A Si dangling bond (backed by three Si, a centre of the Pb family) with added F near the interface of SiO₂ on Si(110) (0.8 Å deep in Si, measured from interface 2) was studied in DFT-HSE06 (remark: one site in one model; the site was built around H, so may be tight; a lower structure may be missing; not checked against measurements), where its binding energy (positive = bound) relative to interstitial F located 7.8 Å into the Si, with the Fermi level at the Si valence band maximum equals 2.09 eV, its binding energy relative to interstitial F at a depth of 7.8 Å in the Si (positive if bound) with the Fermi level at Si midgap equals 2.82 eV and its energy released on capture of an interstitial F atom from 7.8 Å inside the Si (E_C − E_F = 0 in Si) equals 2.76 eV.

Within DFT-PBEsol, Al/F co-substituted polar orthorhombic HfO₂, Al at 3.12% of the cation sublattice and F at 1.56% of the anion sublattice (zero stress, single Hf₃₁AlO₆₃F SQS, single domain, axis 1 ∥ long axis, axis 3 ∥ P (fluorite reference)) (remark: not checked against measurements) is found to have a C11 of 366 GPa, a C22 of 391 GPa, a C33 of 387 GPa, a C23 of 130 GPa, a C13 of 109 GPa and a C12 of 141 GPa.